DFT results

Calculations on ordered RhSI0.5Br0.5 [Cm] with r2SCAN+rVV10 shifted to the HSE06 gap yield a long-wavelength index of refraction of 3.17, an electronic contribution to the dielectric constant of 10.1, a RI at 589 nm of 4.16, a zero-frequency electronic birefringence Δn(0) of 0.610, a birefringence Δn at 589 nm of 1.093 and a photon energy at which the direct absorption coefficient reaches 1 μm⁻¹ of 1.78 eV.
With r2SCAN+U shifted to the HSE06 gap, we obtain for BaCrSbO6 [P312] a long-wavelength index of refraction of 2.09, an electronic contribution to the dielectric constant of 4.35, a RI at 589 nm of 2.22, a zero-frequency electronic birefringence Δn(0) of 0.069, a birefringence Δn at 589 nm of 0.105 and a photon energy at which the direct absorption coefficient reaches 1 μm⁻¹ of 2.59 eV.
Calculations on Np2LaLiO8 [Cmmm] with r2SCAN shifted to the HSE06 gap yield a long-wavelength index of refraction of 2.07, an electronic contribution to the dielectric constant of 4.29, a RI at 589 nm of 2.13, a zero-frequency electronic birefringence Δn(0) of 0.311, a birefringence Δn at 589 nm of 0.356 and an Abbe number Vd of 24.
Calculations on CuNd2RbSeS3 [Cmcm] with r2SCAN+rVV10 shifted to the HSE06 gap yield a long-wavelength index of refraction of 2.44, an electronic contribution to the dielectric constant of 5.94, a RI at 589 nm of 2.62, a zero-frequency electronic birefringence Δn(0) of 0.168, a birefringence Δn at 589 nm of 0.259 and a photon energy at which the direct absorption coefficient reaches 1 μm⁻¹ of 1.95 eV.
Calculations on Na2GeIr2S6 [C2/m] with r2SCAN shifted to the HSE06 gap yield a long-wavelength index of refraction of 2.79, an electronic contribution to the dielectric constant of 7.78, a RI at 589 nm of 3.09, a zero-frequency electronic birefringence Δn(0) of 0.551, a birefringence Δn at 589 nm of 0.782 and a photon energy at which the direct absorption coefficient reaches 1 μm⁻¹ of 2.66 eV.
With r2SCAN+U shifted to the HSE06 gap, we obtain for Na3CoC2O6Cl [Fd-3] a long-wavelength index of refraction of 1.59, an electronic contribution to the dielectric constant of 2.52, a RI at 589 nm of 1.61, an Abbe number Vd of 50, a photon energy at which the direct absorption coefficient reaches 1 μm⁻¹ of 5.42 eV and a computed onset–gap separation (E_onset − E_gap) of 0.96 eV.
Calculations on CaMnP2O7 [P21/c] with r2SCAN+U shifted to the HSE06 gap yield a long-wavelength index of refraction of 1.65, an electronic contribution to the dielectric constant of 2.74, a RI at 589 nm of 1.67, a zero-frequency electronic birefringence Δn(0) of 0.024, a birefringence Δn at 589 nm of 0.025 and an Abbe number Vd of 71.
With r2SCAN shifted to the HSE06 gap, we obtain for Nb2SrO6 [P-31m] a long-wavelength index of refraction of 2.03, an electronic contribution to the dielectric constant of 4.11, a RI at 589 nm of 2.08, a zero-frequency electronic birefringence Δn(0) of 0.136, a birefringence Δn at 589 nm of 0.151 and an Abbe number Vd of 29.
With r2SCAN+U shifted to the HSE06 gap, we obtain for MnCd2SrF8 [I-4] a long-wavelength index of refraction of 1.54, an electronic contribution to the dielectric constant of 2.38, a RI at 589 nm of 1.55, a zero-frequency electronic birefringence Δn(0) of 0.001, a birefringence Δn at 589 nm of 0.001 and an Abbe number Vd of 70.
With r2SCAN+U shifted to the HSE06 gap, we obtain for Mn2MgO4 [P2_1] a long-wavelength index of refraction of 2.23, an electronic contribution to the dielectric constant of 4.99, a RI at 589 nm of 2.37, a zero-frequency electronic birefringence Δn(0) of 0.110, a birefringence Δn at 589 nm of 0.158 and an Abbe number Vd of 9.6.
With r2SCAN+U shifted to the HSE06 gap, we obtain for CoCmO3 [R-3c] a long-wavelength index of refraction of 2.48, an electronic contribution to the dielectric constant of 6.13, a RI at 589 nm of 2.62, a zero-frequency electronic birefringence Δn(0) of 0.073, a birefringence Δn at 589 nm of 0.088 and a photon energy at which the direct absorption coefficient reaches 1 μm⁻¹ of 2.91 eV.
Calculations on PuAgKS3 [Cmcm] with r2SCAN+rVV10 shifted to the HSE06 gap yield a long-wavelength index of refraction of 2.62, an electronic contribution to the dielectric constant of 6.89, a RI at 589 nm of 3.49, a zero-frequency electronic birefringence Δn(0) of 0.558, a birefringence Δn at 589 nm of 1.760 and a photon energy at which the direct absorption coefficient reaches 1 μm⁻¹ of 1.67 eV.